Simulation summary

With EAM (force field), we obtain for Mo2Cu in #164 a bulk elastic modulus of 115 GPa.
With DFT (PBEsol), we obtain for CsGaF4 in I-4m2 a bulk elastic modulus of 17 GPa.
With r2SCAN meta-GGA, we obtain for NaAlSi in #129 a bulk elastic modulus of 44 GPa.
With GFN1-xTB (tight binding), we obtain for ordered GaAs0.75P0.25 in #215 a bulk elastic modulus of 61 GPa.
With PET-OMAD-S (machine-learned potential), we obtain for Re5As4 in #87 a bulk elastic modulus of 141 GPa.
With PBE+D3(BJ), we obtain for InSbSe3 in #160 a bulk elastic modulus of 38 GPa.
Calculations on Al4NPAs2 in Cm with PET-OMat-S (machine-learned potential) yield a bulk elastic modulus of 85 GPa.
With DFT (PBE), we obtain for NaGe2 in #164 a bulk elastic modulus of 31 GPa.
Calculations on LiYS2 in #166 with DFT (PBE) yield a bulk elastic modulus of 49 GPa.
With MACE-MPA-0 (machine-learned potential), we obtain for Ta3W2Ru5 in #123 a bulk elastic modulus of 238 GPa.
Calculations on Pd2CuAg in C2/m with PET-OMat-S (machine-learned potential) yield a bulk elastic modulus of 137 GPa.
Calculations on ordered Hf0.5Ti0.5N in #123 with r2SCAN meta-GGA yield a bulk elastic modulus of 290 GPa.
Calculations on rutile HfO2 in P42/mnm with DFT (PBE) yield a bulk elastic modulus of 217 GPa. As measured, HfO2 (PbCl2 type, Pnma) has a bulk modulus of 340 GPa.
With MACE-MPA-0 (machine-learned potential), we obtain for PbSrSn2O6 in #225 a bulk elastic modulus of 133 GPa.
With DFT (PBE), we obtain for RuFe3Si4 in #146 a bulk elastic modulus of 217 GPa.
With PET-MAD-S 1.6 (machine-learned potential), we obtain for tin antimonide in #225 (constrained to the SnAs lattice) a bulk elastic modulus of 131 GPa.
Calculations on ordered Ge2.5Si0.5N4 in #82 with PET-MAD-S 1.6 (machine-learned potential) yield a bulk elastic modulus of 220 GPa.
Calculations on Ba2HfZrO6 in P4/mmm with SevenNet-l3i5 (machine-learned potential) yield a bulk elastic modulus of 153 GPa.
With r2SCAN meta-GGA, we obtain for In2GaAlO6 in #187 a bulk elastic modulus of 203 GPa.
Calculations on ZrTi2Ta2N5 in #160 with PET-MAD-S 1.6 (machine-learned potential) yield a bulk elastic modulus of 239 GPa.
Calculations on GeZrO3 in #221 with MACE-MPA-0 (machine-learned potential) yield a bulk elastic modulus of 156 GPa.
With DFT (PBEsol), we obtain for ordered Si0.5Ge0.5 in #187 a bulk elastic modulus of 82 GPa.
With PBE+D3(BJ), we obtain for ordered AlSe0.75S0.25 in #156 a bulk elastic modulus of 31 GPa.
With r²SCAN+rVV10, we obtain for MoSTe in #160 a bulk elastic modulus of 51 GPa.